{"formula": "ordered BaSnHf1.5Zr0.5O6", "sg": "#8", "xc": "MACE-MPA-0+D3(BJ) (machine-learned potential)", "formation energy [eV per atom]": -3.15}
{"formula": "Hg4ZnCdTe6", "sg": "#5", "xc": "DFT (PBEsol)", "formation energy [eV per atom]": -0.16}
{"formula": "KHg2", "sg": "#74", "experiment": "formation enthalpy -18.5 kcal/mol (orthorhombic, 298 K)", "xc": "DFT (PBEsol)", "formation energy [eV per atom]": -0.27}
{"formula": "GeSi5", "sg": "#6", "xc": "DFT (PBEsol)", "formation energy [eV per atom]": 0.01}
{"formula": "ordered Mg0.2Cd0.2Zn0.6O", "sg": "#160", "xc": "DFT (PBE)", "formation energy [eV per atom]": -1.56}
{"formula": "SrSnP", "sg": "P4/nmm", "xc": "DFT (PBEsol)", "formation energy [eV per atom]": -0.77}
{"formula": "CoPt2Ni", "sg": "#47", "xc": "DFT (PBEsol)", "remark": "doubtful: it includes the strain energy of another functional's geometry", "formation energy [eV per atom]": -0.08}
{"formula": "HfSiZrTiO8", "sg": "#25", "xc": "MACE-MPA-0 (machine-learned potential)", "formation energy [eV per atom]": -3.19}
{"formula": "FeRu3Zn2Ge2", "sg": "#107", "xc": "DFT (PBE)", "formation energy [eV per atom]": -0.05}
{"formula": "Ti2N2O", "sg": "#36", "xc": "DFT (PBEsol)", "formation energy [eV per atom]": -1.85}
{"formula": "Si3GeSn2", "sg": "#156", "xc": "DFT (PBEsol)", "formation energy [eV per atom]": 0.11}
{"formula": "Mg2CdPbF8", "sg": "#139", "xc": "DFT (PBE)", "remark": "doubtful: it includes the strain energy of another functional's geometry", "formation energy [eV per atom]": -2.74}